Compound & System & Functional & Remark & Initial-state part of the Zr 3d shift (relative to the mean line inside the orthorhombic Hf0.5Zr0.5O2 without the defect) [eV] \\
\hline
o-Hf₀.₅Zr₀.₅O₂(100) on a-SiO₂ & Zr atom (bonded to 6 O at 2.01 to 2.29 Å; 2.2 Å from the defect's centre; 3.7 Å into the orthorhombic Hf0.5Zr0.5O2 from the interface) at an O vacancy (charge +1; spin moment 1 μB; 3.0 Å into the orthorhombic Hf0.5Zr0.5O2 from the interface) in a stack & PBEsol ΔSCF on HSE06 geometries & atoms' shifts narrowly missed their lab check; one small model of the interface; the alloy is an ordered stand-in & -0.09 \\